a free-standing (100) film of 8 cation layers cut from tetragonal (P42/nmc) ZrO2, indexed on a 3.6 × 3.6 × 5.2 Å cell, with 4 H2O taken up on each face per 37 Å² cell; r2SCAN on r2SCAN+rVV10 geometries (remark: not checked against measurements; some molecules are loosely bound and turn easily; sensitive to the arrangement of H); magnitude of the vacuum-level step across the film: 0.01 eV